Computed values

cubic perovskite BaRuO3 [Pm-3m] by DFT (r2SCAN) => one-dimensional rms displacement of Ba atoms at 0 K 0.034 Å, one-dimensional rms displacement of Ru atoms at 0 K 0.029 Å, one-dimensional rms displacement of O atoms at 0 K 0.060 Å
antiperovskite Sr3SnO [Pm-3m] by r2SCAN + SOC (remark: The undoped crystal's own electrons and holes change the coefficient by 10 μV/K or more up to 10¹⁹ per cm³ at 300 K, up to 10¹⁹ at 600 K and up to 10²⁰ at 900 K, and the second set's often at heavier doping and lower temperature too. Those values hang on the gap, and on giving electrons and holes the same relaxation time. r2SCAN usually makes a gap too narrow. HSE06 gives these bands no gap) => thermoelectric power of the undoped crystal at 300 K -24 μV/K, thermoelectric power of the undoped crystal at 600 K -2 μV/K, thermoelectric power of the undoped crystal at 900 K 11 μV/K
ThRb$_{2}$Si$_{3}$O$_{9}$ [P6$_{3}$/m] by DFT (r2SCAN) => mean onsite force constant of the rubidium atoms 27 N/m, mean onsite force constant of the thorium atoms 345 N/m, mean onsite force constant of the silicon atoms 748 N/m, mean onsite force constant of the oxygen atoms 305 N/m
AlCa$_{2}$SbO$_{6}$ [P2$_{1}$/c], mobile electrons by HSE06 + SOC => absolute Seebeck coefficient S(T = 300 K) at doping level N = 1e+18 cm⁻³ -400 μV/K, absolute Seebeck coefficient S(T = 300 K) at doping level N = 1e+19 cm⁻³ -210 μV/K, absolute Seebeck coefficient S(T = 300 K) at doping level N = 1e+20 cm⁻³ -68 μV/K